Simulation summary

Ru (0001) [P6₃/mmc] on Mg₂Ge (111) [Fm3̄m]
functional: r2SCAN+rVV10
remark: this method failed a lab check: work of separation
work of separation (WoS): 2.16 J m-2